First-principles data

When a wurtzite Al₀.₆₇Sc₀.₃₃N(0001) capacitor with short-circuited Pt(111) electrodes (8 cation planes thick, ordered alloy with zigzag chains of the rarer cation, fcc Pt strained to fit the film, abrupt single-domain model, polarized from bottom to top, with one added N atom in the top electrode, one per 55 Å², neutral cell, planes counted from the interface that the polarization points away from) is calculated with r2SCAN+rVV10 (remark: not checked against measurements), the out-of-plane polar cation-anion offset in cation plane 7 is 0.52 Å and the out-of-plane polar cation-anion offset in cation plane 8 is 0.56 Å.
We ran r2SCAN+rVV10 on a wurtzite Al₀.₆₇Sc₀.₃₃N(0001) capacitor with short-circuited Mo(110) electrodes (8 cation planes thick, ordered alloy with zigzag chains of the rarer cation, at +1% biaxial strain, bcc Mo strained to fit the film, abrupt single-domain model, planes counted from the interface that the polarization points away from) (remark: not checked against measurements) and found that its out-of-plane polar cation-anion offset in cation plane 7 is 0.48 Å and its out-of-plane polar cation-anion offset in cation plane 8 is 0.51 Å.